DFT results

With PBEsol, we obtain for the (11-20) surface of K2CdZnBi2 [P-6m2] (9.6-Å-thick slab) an ionization energy of 3.86 eV.